Formula & Space group & System & Functional & Remark & no. of unpaired electrons for defect charge +2 & no. of unpaired electrons for defect charge +1 \\
\hline
MgSc2S4 & Fd-3m & interstitial Mg & r2SCAN with HSE06 band edges & further charges may be stable & 0.00 & 1 \\